DFT results

GGA-PBEsol gives rhombohedral BaSrFeRuO6 (R-3m) ((2,2) superlattice) a mean atomic volume of 12.1 Å³ per atom.
SevenNet-l3i5 (machine-learned potential) gives orthorhombic Co4Ni4N (Pmm2) ((2,2) superlattice) a bulk modulus of 258 GPa.
r²SCAN predicts that monoclinic CaLaCuSe3 (P2_1/m) (remark: doubtful) has a directional harmonic mean hole mass ⟨1/mh*⟩⁻¹ of 1.043 m0.
MS-B86bl predicts that a nanosheet of boron monoselenide has an ionisation energy of 5.66 eV.